Computed values

Hf2ZrNbS8 [P-3m1], -2% biaxial strain in the (0001) plane by PBE+D3(BJ) => lattice parameter along the a axis 3.470 Å, lattice parameter c 23.07 Å, theoretical density 5.506 g cm⁻³, mean distance to the closest neighbouring atom 2.509 Å, minimum first-shell distance around Zr 2.525 Å, longest Zr–neighbour distance in the first coordination sphere 2.525 Å
KBiHf2O6 [Pmm2], +3% uniaxial strain along [010] by SevenNet-0 (machine-learned potential) => average volume per atom 14.6 A^3/atom
ordered Cd0.5Zn0.5S [No. 156], uniaxial strain ε = -1.2% along [0001] by Stillinger-Weber (force field) => average volume per atom 22.0 A^3/atom
ordered Cs0.5Rb0.5I [No. 164] by PBE => average volume per atom 56.4 A^3/atom
ordered Ta0.5Nb0.5P [No. 123] by PBEsol (remark: doubtful: it includes the strain energy of another functional's geometry) => formation energy from the elements -0.58 eV atom⁻¹
Cu6Sn5 [No. 15], -3% (001) biaxial strain by r2SCAN => average DOS within approximately ±0.4 eV of the Fermi level 0.303 states/eV per atom, energy relative to the unstrained structure 17.02 meV per atom, direction-averaged in-plane stress σ_ip (positive for tension) -5.024 GPa
FeMnNiPt [No. 10] by PBEsol (remark: not the ground state) => average volume per atom 12.2 A^3/atom
PtRu [No. 123] by PBEsol => average DOS within approximately ±0.2 eV of the Fermi level 1.348 states/eV per atom, mean magnitude of the group velocity on the Fermi surface 4.943 10⁵ m/s
CuTi [No. 166] by r2SCAN => min. optical phonon freq. at Γ (imag. as negative) 111.3 cm^-1
MoS2Se2W [No. 8], +0.75% (100) biaxial strain by r2SCAN+D3(BJ) => lattice parameter along the a axis 12.83 Å, unit cell dimension b 3.260 Å, lattice parameter c 11.29 Å, theoretical density 7.141 g cm⁻³, mean distance to the closest neighbouring atom 2.446 Å, minimum first-shell distance around S 2.395 Å
Na2NbO6Ta [No. 148] by PBEsol (remark: doubtful) => conduction-band effective mass 0.47 m₀
AgCl8CuSc2 [No. 81] by SCAN => calculated E_g 2.49 eV